First-principles data

| Formula | System | Functional | Remark | Result |
|---|---|---|---|---|
| bare Cu2O(111) | reaction WF6 → WF5* + F* (dissociative adsorption), 1.24 nm² cell | r2SCAN+rVV10 | other bonds change too | new W-O bond length in the product 1.84 Å; new F-Cu bond length in the product 1.79 Å |
| α-cristobalite SiO$_{2}$(101) with a single-silanol density of 4.9 nm⁻² | reaction O-WCl5* + H2O → O-WCl4(OH)* + HCl (co-reactant's ligand exchange; following O-H* + WCl6 → O-WCl5* + HCl; the grafted W is bonded to one O of the surface), 1.63 nm² cell | r2SCAN+rVV10 | - | new W-O bond length in the product 1.85 Å |